Calculated properties

When Ca2PdV2O8 (space group P2_1/c) is calculated with HSE06, the calculated band gap is 3.53 eV.